Simulation summary

According to the study of a defect in HSE06 (in r2SCAN's lattice), O vacancy in Sr2ZnWO6 (P21/c) has a distance of the anion vacancy's deepest level from a band edge, by HSE06 of 1.11 eV and a defect's donor level by HSE06, below the conduction-band bottom of 1.11 eV.